When substitutional Ga on the Si site complexed with substitutional Mg on the Si site in 4H-carborundum (4H polytype, charge 0, spin 3/2, on the hexagonal site of Si and the quasi-cubic site of Si, about Cs symmetry, nucleus: Si with 4 C at 1.82 to 1.89 Å, 1.82 Å from the atom with the most spin, mean of 2 alike) is calculated with HSE06 (remark: the isotropic part lacks core polarization), the ²⁹Si isotropic hf coupling (A_xx + A_yy + A_zz)/3 is 10.7 MHz and the ²⁹Si dipolar hyperfine coupling T (A∥ = a_iso + 2T) is -0.36 MHz.
We ran DD-PBE0 on HSE06 geometries on Re at an interstitial site in diamond cubic elemental silicon (charge 0, spin 1/2, about D2 symmetry, nucleus: Si with 4 Si at 2.35 to 2.39 Å and 1 Re at 2.72 Å, 2.72 Å from the atom with the most spin, mean of 2 alike, the lower in axial coupling's size of 2 such) (remark: rough, as it's sensitive to the k-mesh; the isotropic part lacks core polarization) and found that its ²⁹Si isotropic hf coupling (A_xx + A_yy + A_zz)/3 is 8.72 MHz and its ²⁹Si dipolar hyperfine coupling T (A∥ = a_iso + 2T) is -0.36 MHz.